Calculated properties

r2SCAN with independent particles and G0W0's gap, at long wavelengths run on rock-salt CaS, r²SCAN-relaxed geometry finished: refr. index = 2.02, double refraction = 0.000
revPBE+D3 run on orthorhombic InBr (Cmcm) (remark: of the electrons alone, at long wavelengths) finished: refr. index = 2.78, double refraction = 0.344
revPBE+D3 run on α-Mo3Bi2O12 (remark: D3 may have made this false; it relaxed far from the starting structure; of the electrons alone, at long wavelengths) finished: refr. index = 2.30, double refraction = 0.129
PBE0 run on orthorhombic CuPbAsS3 (Pmn21) (remark: of the electrons alone, at long wavelengths) finished: refr. index = 2.67, double refraction = 0.135
HSE06+D3 run on chalcopyrite ZnSnAs2 (I-42d) (remark: of the electrons alone, at long wavelengths) finished: refr. index = 3.41, double refraction = 0.00928
RPBE run on GaP (remark: of the electrons alone, at long wavelengths) finished: refr. index = 3.25, double refraction = 0.000; vs observed: refractive index 3.452 (zinc blende, at 545 nm)
r2SCAN with independent particles and G0W0's gap, at long wavelengths run on NaCl-type LiBr, r²SCAN-relaxed geometry finished: refr. index = 1.73, double refraction = 0.000; vs observed: refractive index 1.784 (at 589 nm, 298 K)
LDA run on YAP (AlYO3) (remark: of the electrons alone, at long wavelengths) finished: refr. index = 2.03, double refraction = 0.0369; vs observed: refractive index 1.95 (298 K, Ce-activated), size of the birefringence 0.017 (single crystal, at 589 nm)
r2SCAN run on cubic Mg2Si (Fm-3m), based on the r²SCAN-rVV10 crystal structure (remark: of the electrons alone, at long wavelengths) finished: refr. index = 3.57, double refraction = 0.000; vs observed: refractive index 4 (at 550 nm, approximate value)
revPBE+D3 run on cubic MoAg2O4 (Fd-3m) (remark: D3 may have made this false; of the electrons alone, at long wavelengths) finished: refr. index = 2.27, double refraction = 0.000
RPBE run on tarapacaite (CrK2O4) (remark: it relaxed far from the starting structure; of the electrons alone, at long wavelengths) finished: refr. index = 1.58, double refraction = 0.00461; vs observed: refractive index 1.74 (orthorhombic, at 589 nm, 298 K, anisotropic crystal)
revPBE run on rock-salt RbCl (remark: of the electrons alone, at long wavelengths) finished: refr. index = 1.47, double refraction = 0.000; vs observed: refractive index 1.465 (at 10000 nm)
r2SCAN with independent particles and HSE06's gap, at 589 nm run on α-TaBiO4, r²SCAN-relaxed geometry finished: refr. index = 2.29, double refraction = 0.0375
BLYP run on cubic BAs (remark: of the electrons alone, at long wavelengths) finished: refr. index = 3.13, double refraction = 0.000; vs observed: refractive index 3.04 (zincblende, at 908 nm)
PBE run on monoclinic ZrSe3 (P21/m) (remark: of the electrons alone, at long wavelengths) finished: refr. index = 3.06, double refraction = 1.27
revPBE run on tetragonal KN3 (I4/mcm) (remark: of the electrons alone, at long wavelengths) finished: refr. index = 1.52, double refraction = 0.209; vs observed: size of the birefringence 0.14 (at 589 nm, approximate value)
revPBE run on zinc-blende CuCl (F-43m) (remark: of the electrons alone, at long wavelengths) finished: refr. index = 2.23, double refraction = 0.000; vs observed: refractive index 1.973 (at 589 nm)
r2SCAN run on gamma-CuI (F-43m), crystal structure from r2SCAN with D4 dispersion (remark: of the electrons alone, at long wavelengths) finished: refr. index = 2.40, double refraction = 0.000; vs observed: refractive index 2.346 (marshite, at 589 nm, natural crystal)
HSEsol run on tetragonal CuNd2BaO5 (P4/mbm) (remark: of the electrons alone, at long wavelengths) finished: refr. index = 2.12, double refraction = 0.0244
r2SCANh run on rock-salt BaS (Fm-3m) (remark: of the electrons alone, at long wavelengths) finished: refr. index = 2.06, double refraction = 0.000; vs observed: refractive index 2.155 (at 589 nm, 298 K)
r2SCAN run on CaTe2O5 (P21/c), on the r2SCAN+rVV10 structure (remark: of the electrons alone, at long wavelengths) finished: refr. index = 1.91, double refraction = 0.163
HSEsol run on NaBrO3 (P213) (remark: of the electrons alone, at long wavelengths) finished: refr. index = 1.61, double refraction = 0.000; vs observed: refractive index 1.617 (single crystal, at 589 nm, 298 K)
HSE06 run on monoclinic double perovskite NbYbSr2O6 (remark: of the electrons alone, at long wavelengths) finished: refr. index = 2.01, double refraction = 0.00843
HSE06 run on BaTm2CuO5 (Pnma), on the HSE06+D3 structure (remark: of the electrons alone, at long wavelengths) finished: refr. index = 2.05, double refraction = 0.0554